Compound  System  Theory  Remark  Result
non-crystalline Ta2O5 with 4.7 surface OH per nm²  reaction O-H* + O-Hf(NMe2)3* → (O)2Hf(NMe2)2* + HNMe2 (later ligand exchange; following O-H* + Hf(NMe2)4 → O-Hf(NMe2)3* + HNMe2; the grafted Hf is bonded to one O and one OH of the surface), in-plane supercell area 1.27 nm²  r²SCAN+rVV10  one patch of a glass that a learned potential made  ZPE(TS) − ZPE(initial state of the path) -0.13 eV
aqueous cleavage of the Si-O bond of SiF2-O in the ring SiF2O(SiH2O)3 (a cluster model of SiO2) by OH⁻  microsolvated by 3 extra waters, 1 mol/L etchant, associative route  r²SCAN-D4/SMD//B3LYP-D4  this method missed its lab check  relative Gibbs energy of the pre-reactive complex (25 °C, separated reactants as zero) 24.8 kJ mol⁻¹; Gibbs energy of activation for TS1 measured from the separated reactants (Si-O formation and H transfer, 25 °C) 34.3 kJ mol⁻¹; G(adduct intermediate) − G(separated reactants) at 25 °C -57.5 kJ mol⁻¹; G(TS2) − G(separated reactants) for the Si–O bond-breaking step at 25 °C -1.9 kJ mol⁻¹; ΔG of the product complex vs. separated reactants (25 °C) -51.3 kJ mol⁻¹